Formula; Space group; Case; Functional; Remark; Result
monoclinic HfO2; P21/c; Fe on Hf's site, net spin 5 μB at charge -1 and 4 μB at charge -2; DFT (r2SCAN); such energies were too low in their lab check; "vertical emission energy for radiative electron capture at charge state -1 0.65 eV; E_opt (vertical), electron photoionization to the conduction band from charge -2 2.29 eV"
gaseous GaH2(OtBu); -; name: (tert-butoxo)dihydridogallium; binary-encounter-Bethe (BEB) theory on Hartree-Fock orbitals with an ωB97M-V threshold; not checked against measurements; "total electron-impact ionization cross section at 10 eV 0.0242 Å²; total electron-impact ionization cross section at 12 eV 0.300 Å²; total electron-impact ionization cross section at 15 eV 1.45 Å²; total electron-impact ionization cross section at 20 eV 4.78 Å²; total electron-impact ionization cross section at 30 eV 9.84 Å²; total electron-impact ionization cross section at 50 eV 14.3 Å²"